First-principles data

crystal  space group  functional  result
K3La3S8U  R-3m  r2SCAN+rVV10  minimum uranium–sulfur bond distance d_min 2.73 Å; minimum lanthanum–sulfur bond distance d_min 2.89 Å; minimum potassium–sulfur bond distance d_min 3.22 Å
Cu4MgSr  F-43m  r2SCAN meta-GGA  Cu–Cu nearest-neighbor distance 2.55 Å; minimum magnesium–copper bond distance d_min 3.04 Å; minimum strontium–copper bond distance d_min 3.05 Å
Mg3N6TaTi2  C2/m  r2SCAN meta-GGA  minimum titanium–nitrogen bond distance d_min 2.05 Å; minimum tantalum–nitrogen bond distance d_min 2.10 Å; minimum magnesium–nitrogen bond distance d_min 2.17 Å
CaLa3P4  Pm-3m  r2SCAN+rVV10  minimum calcium–phosphorus bond distance d_min 3.00 Å; minimum lanthanum–phosphorus bond distance d_min 3.00 Å
HfNV  P4/nmm  r2SCAN meta-GGA  minimum vanadium–nitrogen bond distance d_min 2.07 Å; minimum hafnium–nitrogen bond distance d_min 2.25 Å
VFe  Pm-3m  r2SCAN meta-GGA  minimum vanadium–iron bond distance d_min 2.54 Å
In5Mg6Sb  P2/m  r2SCAN meta-GGA  minimum magnesium–indium bond distance d_min 3.14 Å; minimum magnesium–antimony bond distance d_min 3.16 Å
Ca2GaGe3Pt4  P-4m2  r2SCAN meta-GGA  minimum platinum–germanium bond distance d_min 2.44 Å; minimum platinum–gallium bond distance d_min 2.53 Å; minimum calcium–platinum bond distance d_min 3.22 Å